First-principles data

corundum (Al₂O₃), substitutional carbon impurity at the aluminum site paired with a vacant oxygen site, charge 0, spin 1/2, about C1 symmetry, nucleus: Al with 5 O at 1.85 to 2.00 Å and 1 C at 2.23 Å, 2.23 Å from the atom with the most spin
functional: HSE
remark: this charge is never the stable one; the isotropic part lacks core polarization
²⁷Al isotropic hyperfine coupling constant: 75.8 MHz
axial part b of the aluminum-27 hyperfine interaction (A∥ = A_iso + 2b): 7.35 MHz